Simulation summary

WCo3 in P-6m2 | DFT (r2SCAN) | occupation n_5d per W atom: 5.1 | occupied W 5d band centre relative to EF: -3.22 eV | occupation n_3d per Co atom: 7.8 | occupied Co 3d band centre relative to EF: -2.52 eV
SrRuRh2Ga4 in #166 | DFT (r2SCAN) | occupation n_4p per Ga atom: 2.1 | occupied Ga 4p band centre relative to EF: -3.23 eV
Hf2TiNbO in #123 | DFT (r2SCAN) | occupation n_5d per Hf atom: 2.9 | occupied Hf 5d band centre relative to EF: -1.97 eV | occupation n_3d per Ti atom: 2.7 | occupied Ti 3d band centre relative to EF: -1.78 eV | occupation n_4d per Nb atom: 4.4 | occupied Nb 4d band centre relative to EF: -1.54 eV
FeNi2Ir in #59 | DFT (r2SCAN) | occupation n_3d per Fe atom: 6.6 | occupied Fe 3d band centre relative to EF: -3.30 eV | occupation n_3d per Ni atom: 8.8 | occupied Ni 3d band centre relative to EF: -2.28 eV | occupation n_5d per Ir atom: 8.1 | occupied Ir 5d band centre relative to EF: -3.28 eV
AgGeSbO5 in #15 | DFT (r2SCAN) | occupation n_5s per Sb atom: 0.7 | DOS-weighted average of E − E_VBM over occupied Sb 5s states: -9.84 eV | occupation n_5p per Sb atom: 1.1 | DOS-weighted average of E − E_VBM over occupied Sb 5p states: -6.41 eV | occupation n_2p per O atom: 5.1 | DOS-weighted average of E − E_VBM over occupied O 2p states: -3.93 eV
CeAg2UO2Se2 in P4mm | DFT (r2SCAN) | occupation n_4p per Se atom: 4.7 | occupied Se 4p band centre relative to EF: -4.45 eV
Sc2CBi in #166 | DFT (r2SCAN) | occupation n_3d per Sc atom: 1.8 | occupation n_2p per C atom: 3.5 | occupied C 2p band centre relative to EF: -2.41 eV | occupation n_6s per Bi atom: 1.8 | occupied Bi 6s band centre relative to EF: -11.44 eV | occupation n_6p per Bi atom: 3.6
Y6Ir5Ag in Immm | DFT (r2SCAN) | occupation n_4d per Y atom: 2.1 | occupied Y 4d band centre relative to EF: -2.76 eV | occupation n_5d per Ir atom: 8.1 | occupied Ir 5d band centre relative to EF: -2.53 eV | occupation n_4d per Ag atom: 9.7 | occupied Ag 4d band centre relative to EF: -5.60 eV